Simulation summary

| Compound | Symmetry | Case | Functional | Remark | Result | experiment |
|---|---|---|---|---|---|---|
| (010) orthorhombic Ag2 Al2 Cu1 surface | Immm | 5.9 Å film | LDA | - | calculated band-gap energy 0.00 eV | - |
| Cs2SnF6 | P-3m1 | - | PBEsol | - | calculated smallest direct gap 5.646 eV | - |
| rhombohedral Hg5 S1 Se2 Te2 | R3m | - | PBE | - | heat of formation -0.14 eV atom⁻¹ | - |
| trigonal In2 S1 Se1 | P-3m1 | isolated sheet, 1 layer | PBE+D3(BJ) | doubtful | electron affinity 4.36 eV | - |
| Ge1 Sb2 Se2 Te2 | - | isolated sheet | rVV10 | doubtful | electron affinity 5.64 eV | - |
| WC-type niobium nitride | - | point defect Ta_Nb, 5.56% Ta | r²SCAN+rVV10 | - | electronic density of states near the Fermi level (within about 0.4 eV) 0.097 states/eV per atom | - |
| In2ScAlO6 | R3 | - | PBEsol | - | Debye temperature from elastic constants 540.4 K | - |
| tetragonal thallium gallium telluride (TlGaTe2) | I4/mcm | (100) slab, 8.4 Å film | PET-OMAD-S (machine-learned potential) | - | E_surf 0.17 J m-2 | - |
| Al3As2Sb | P3m1 | - | HSE06 | - | calculated largest energy gap near the Fermi level 1.458 eV; calculated E_LUMO − E_HOMO 1.458 eV | - |
| AlInNAs | P3m1 | - | PBE | - | volume 19.4 Å³ per atom | - |
| (010) orthorhombic Hf1 N2 Ti3 surface | Amm2 | 7.0 Å film | PBEsol | - | electronic density of states near the Fermi level (within about 0.2 eV) 0.842 states/eV per atom | - |
| cubic zirconium carbide | - | - | PBE | - | heat of formation -0.93 eV atom⁻¹ | formation enthalpy -196.65 kJ/mol (298 K) |